Simulation summary

formula & system & theory & remark & log10 of the reverse rate coefficient in s⁻¹ per surface site at 300 °C, for unit coverages of the reacting species \\
\hline
breakup of surface-bound HCOOH into adsorbed HCO and OH fragments on the (10$\bar{1}$5) face of ruthenium already carrying 5.9 C$_2$H$_5$ per square nanometer & A = 1.35 nm² & harmonic transition-state theory on RPBE//rev-vdW-DF2 & the layer rearranges into a higher form than its reference, and a lower one may exist; the layer rearranges into a lower form than its reference; the layer has a lower arrangement that the search missed; the barrier may be too high, as the path starts above the reactants' lowest state; the search may have missed a lower arrangement of the layer & 0.5 \\